First-principles data

crystal & case & functional & remark & result \\
\hline
gas-phase reaction TiCp(NMe2)3 + H2O → TiCp(NMe2)2(OH) + HNMe2 & - & r²SCAN-D4//PBE0-D3(BJ) & not checked against measurements; the barrier from the reactants' complex may be much higher & enthalpy of activation, ΔH‡, at T = 298 K for a single step, with separated reactants as the zero of enthalpy 12.9 kJ/mol \\
gas-phase reaction TaI5 + NH3 → TaI4(NH2) + HI & - & PBE0-D3(BJ)//ωB97M-V & not checked against measurements; the barrier from the reactants' complex may be much higher & enthalpy of activation, ΔH‡, at T = 298 K for a single step, with separated reactants as the zero of enthalpy 23.0 kJ/mol \\
the gas-phase reaction SiH2Me2 + NH3 → SiHMe2(NH2) + H2 & - & ωB97M-V//PBE0-D3(BJ) & not checked against measurements; the barrier from the reactants' complex may be much higher & enthalpy of activation, ΔH‡, at T = 298 K for a single step, with separated reactants as the zero of enthalpy 166.3 kJ/mol; one-step Gibbs free energy barrier at 298 K and 1 bar relative to the separated reactants 208 kJ/mol; one-step Gibbs free energy barrier at 500 K and 1 bar relative to the separated reactants 238 kJ/mol; one-step Gibbs free energy barrier at 700 K and 1 bar relative to the separated reactants 267 kJ/mol \\
the gas-phase reaction AsMe3 + NH3 → AsMe2(NH2) + CH4 & - & CCSD(T)//PBE0-D3(BJ) & not checked against measurements; the barrier from the reactants' complex may be much higher & enthalpy of activation, ΔH‡, at T = 298 K for a single step, with separated reactants as the zero of enthalpy 263.4 kJ/mol \\
gas-phase reaction WH6 + H2O → WH5(OH) + H2 & - & r²SCAN-D4//PBE0-D3(BJ) & not checked against measurements; the reactants first form a complex; the barrier from the reactants' complex may be much higher & enthalpy of activation, ΔH‡, at T = 298 K for a single step, with separated reactants as the zero of enthalpy -39.4 kJ/mol \\
gas-phase reaction Ga(tBu)3 + HF → Ga(tBu)2F + isobutane & - & ωB97M-V//PBE0-D3(BJ) & not checked against measurements; the barrier from the reactants' complex may be much higher & enthalpy of activation, ΔH‡, at T = 298 K for a single step, with separated reactants as the zero of enthalpy 7.3 kJ/mol; one-step Gibbs free energy barrier at 298 K and 1 bar relative to the separated reactants 50 kJ/mol; one-step Gibbs free energy barrier at 500 K and 1 bar relative to the separated reactants 79 kJ/mol; one-step Gibbs free energy barrier at 700 K and 1 bar relative to the separated reactants 108 kJ/mol \\
the gas-phase reaction BiH2(NCO) → BiH + HNCO & - & PBE0-D3(BJ) & not checked against measurements; the products need a change of spin & enthalpy of activation at 298 K (one step) 145.2 kJ/mol; entropy of activation at 298 K and 1 bar (one step) -1 J/(mol K) \\
the gas-phase ligand exchange Ir(CH2CHCH2)(CO)3 + BH3 → IrH(CO)3 + BH2CH2CHCH2 & - & PBE0-D3(BJ)//ωB97X-D3(BJ) & not checked against measurements; a lower saddle may exist & activation enthalpy at 298 K relative to the separated reactants on the singlet surface 30.3 kJ/mol \\
the gas-phase reaction SiCl(CH3)3 + Si(OH)(NH2)3 → Si(CH3)3(OSi(NH2)3) + HCl & second reactant: a molecular model of a silanol on nitride; surface modeled: silicon nitride & PW6B95-D3(BJ)//ωB97X-D3(BJ) & not checked against measurements & activation enthalpy at 298 K relative to the separated reactants on the singlet surface 86.4 kJ/mol \\
the gas-phase reaction Al(CH3CH(CH2)CH3)2(acac) → Al(CH3C(O)CHC(CH2)O)(CH3CH(CH2)CH3) + CH3CH(CH3)CH3 & acac: acetylacetonate & optB88-vdW//PBE0-D3(BJ) & the same calculation in ωB97M-V missed its lab check on main-group barriers & activation enthalpy at 298 K (one step) 204.1 kJ/mol \\
gas-phase reaction SbH2(OEt) → SbH3 + MeCHO & - & ωB97M(2)//PBE0-D3(BJ) & not checked against measurements & enthalpy of activation at 298 K (one step) 230.1 kJ/mol \\
gas-phase reaction SiH2I2 → SiHI + HI & - & ωB97M(2)//ωB97M-V & not checked against measurements; the saddle lies below the separated products & enthalpy of activation at 298 K (one step) 245.8 kJ/mol \\
homogeneous gas-phase protolytic reaction between RhCl(CO)2 and HCOOH producing Rh(HCOO)(CO)2 and HCl & - & ωB97M-V//ωB97X-D3(BJ) & this method missed its lab check on activation energies; the saddle lies below the separated products & activation enthalpy at 298 K relative to the separated reactants on the singlet surface -35.2 kJ/mol \\
gas-phase reaction Mo(MeCp)(CO)2(NO) + Si(OH)4 → Mo(OSi(OH)3)(CO)2(NO) + MeCpH & second reactant: a molecular model of a silanol, in a model with no Si-H; surface modeled: silica; MeCpH: 1-methylcyclopentadiene & r²SCAN-D4//ωB97X-D3(BJ) & not checked against measurements; the saddle lies below the separated products; another of the model's groups binds in the highest saddle, which may lie too low; part of the path wasn't followed, so the barrier may be higher & activation enthalpy at 298 K relative to the separated reactants on the singlet surface 81.4 kJ/mol \\
gas-phase reaction Si(CH3)3(OCH3) + cyclo[NHSiH2NHSiH2] → Si(CH3)3(NHSiH2NHSiH2OCH3) & second reactant: a molecular model of a silazane ring of two Si; surface modeled: silicon nitride & PW6B95-D3(BJ)//ωB97X-D3(BJ) & not checked against measurements; a structure keeps a stray imaginary mode & activation enthalpy at 298 K relative to the separated reactants on the singlet surface 41.6 kJ/mol \\
gas-phase reaction EtCpH → cyclo[C(CHCH3)CHCHCHCH] + H2 & EtCpH: 1-ethylcyclopentadiene & r²SCAN+rVV10//PBE0-D3(BJ) & the same calculation in ωB97M-V missed its lab check on main-group barriers & activation enthalpy at 298 K (one step) 363.6 kJ/mol \\